Na2SnO3 (C2/c), (13-3) surface, ending in O over Na2SnO, from the bulk band edges | r2SCAN | IP: 5.74 eV
ZnInGaO4 (R3m), point defect Bi_Zn | r²SCAN with HSE06 band edges (remark: further charges may be stable) | charge-state transition level (2+/3+) referenced to the VBM: 0.65 eV | charge-state transition level (2+/3+) under the CBM: 2.36 eV | charge-state transition level (+/2+) referenced to the VBM: 1.14 eV | charge-state transition level (+/2+) under the CBM: 1.87 eV | charge-state transition level (0/+) under the CBM: 0.03 eV
ZrSiO4 (I41/amd), F on O's site next to a vacancy of Si | HSE06 (remark: F_O–v_Si can rearrange into a lower defect; the host may rearrange around F_O(-1); v_Si can rearrange into a lower defect) | association energy for Fermi level at the host's own trapped electron's level (positive = bound): 1.37 eV
scheelite-type KTcO4 (I4_1/a), point defect W_Tc | HSE06 (remark: further charges may be stable) | charge-state transition level (−/+) referenced to the VBM: 1.95 eV | charge-state transition level (−/+) under the CBM: 2.82 eV
CdTeAt (C2/m) | r²SCAN+rVV10 | exfoliation energy: 18.2 meV Å⁻² | energy cost per atom of exfoliating a layer: 108 meV atom⁻¹ | monolayer IP: 5.29 eV
Bi7Nb3O18 (P1), point defect Nb_Bi, crystallographic site 1a located at 0.62, 0.8, 0.62 | r²SCAN with HSE06 band edges (remark: further charges may be stable) | number of unpaired electrons (q = +2): 0.00 | number of unpaired electrons (q = +1): 1
monoclinic HfO2, Li_i–S_O center | HSE06 (remark: some electrons of S_O–Li_i(-1) may be the host's own; a level of S_O–Li_i may be missing) | magnetic moment (q = -1): 0 Bohr magnetons
3R-AgRhO2, point defect Rh_Ag | r²SCAN with HSE06 band edges (remark: further charges may be stable) | number of unpaired electrons (q = -1): 1
Cs(NH3)NH2 (Pnma), point defect H_i | HSE06 | charge-state transition level (−/+) referenced to the VBM: 3.20 eV | charge-state transition level (−/+) under the CBM: 0.73 eV
rock-salt PbTe, point defect Sb_Te, in the growth limit that most favours this defect | r²SCAN+rVV10 with HSE06 band edges | defect formation energy E^f for a mid-gap Fermi level: 0.12 eV
Nd7S6Cl9(311) slab (P2/c), top layer Cl, then Cl, Cl and S2Cl2 | r²SCAN+rVV10 | perpendicular relaxation of the outermost chlorine atoms away from the slab's central plane: 0.00 angstrom
B2 YbTl(111) slab, top layer a half-occupied layer of Tl, then Yb | r2SCAN | workfunction: 3.48 eV
SrCu2Ga5(103) slab (Immm), top layer Cu, then 2 Ga | r2SCAN | perpendicular relaxation of the outermost copper atoms away from the slab's central plane: -0.32 angstrom
rhombohedral BaBiO3, neutral point defect V_O, O-rich conditions | r2SCAN | ΔEf: 1.82 eV
BiInO3 (Pnma) | r2SCAN | energy above the ground-state hull: 36 meV atom⁻¹ | E_coh per atom: 4.17 eV atom⁻¹ | crystal density: 8.99 g/cm3 | DFT+SOC formation energy: -1.437 eV atom⁻¹
SrTeO4 (Pbcn), interstitial H | DD-RSH-CAM | charge-state transition level (−/+) referenced to the VBM: 4.88 eV | charge-state transition level (−/+) under the CBM: 1.66 eV
Ca2Pt2Al(110) slab (C2/c), top layer Ca, then Pt | r2SCAN | perpendicular relaxation of the outermost calcium atoms away from the slab's central plane: -0.17 angstrom
Al2(SeO4)3 (R-3), (10-14) surface, ending in O over O and AlO, from the bulk band edges | HSE06 | CBM depth below vacuum: 3.82 eV
MgTe(210) slab (F-43m), top layer a half-occupied layer of Mg, then Te, from the bulk band edges | r²SCAN+rVV10 | CBM depth below vacuum: 3.26 eV
La3GaO6 (Cmc2_1), self-trapped hole (STH) | r2SCAN | polaron self-trapping energy: 0.64 eV | energy level above the valence band maximum: 1.92 eV | structural distortion energy ΔE_dist: 1.28 eV
AlN, point defect Ag_Al | DD-RSH-CAM | charge-state transition level (2−/−) referenced to the VBM: 3.04 eV | charge-state transition level (2−/−) under the CBM: 3.43 eV
AgSnF5 (C2/c), (10-2) surface, ending in F over AgSnF3 | r2SCAN | mean tensile surface stress (τ11 + τ22)/2: 0.4 N/m
L12 Pt3In (Pm-3m), (111) surface, ending in Pt3In over Pt3In | r2SCAN | perpendicular relaxation of the outermost platinum atoms away from the slab's central plane: -0.09 angstrom | perpendicular relaxation of the outermost indium atoms away from the slab's central plane: 0.14 angstrom
W2MoSe6 (P-6m2), point defect N_Se, Wyckoff site 2h, x = 1/3, y = 2/3, z = 0.41 | r²SCAN+rVV10 with HSE06 band edges (remark: further charges may be stable) | number of unpaired electrons (q = 0): 1 | number of unpaired electrons (q = -1): 0.00
kesterite Ag2ZnSiSe4(110) slab, top layer a half-occupied layer of AgZn, then Se | r2SCAN | γ_surf: 0.46 J m⁻²
Ag2NiScF7 (Imm2) | r²SCAN+U | E_form: -2.61 eV atom⁻¹
La6Ir3Au2 (C2/m), (001) surface, ending in half a plane of Au over 3 La | r2SCAN | workfunction: 3.31 eV
Y5ScN6 (C2/m), point defect Co_Sc, in the growth limit that most favours this defect | r²SCAN with HSE06 band edges (remark: further charges may be stable) | defect formation energy E^f for a mid-gap Fermi level: 2.81 eV
In2Se5(001) slab (Cc), top layer Se, then Se and In | r²SCAN+rVV10 | average surface formation energy: 0.18 J m⁻² | average of the principal surface stresses (mean of both faces, tension positive): 0.1 N/m
double perovskite Sr2InIrO6(011) slab, top layer a half-occupied layer of In, then O, from the bulk band edges | r2SCAN | CBM depth below vacuum: 4.29 eV
BiPdSe (P213), (111) surface, ending in half a plane of Se over 3 Bi and, on the other side, ending in half a plane of Se over Bi | r2SCAN | average surface formation energy: 0.71 J m⁻² | average of the principal surface stresses (mean of both faces, tension positive): 1.1 N/m
Y2FeCoSi2(103) slab (P-4m2), top layer Si, then Y, Fe (out of YFe) and Si and, on the other side, top layer Si, then Y (out of YFe), Co and Si | r2SCAN | average surface formation energy: 1.42 J m⁻² | average of the principal surface stresses (mean of both faces, tension positive): 0.6 N/m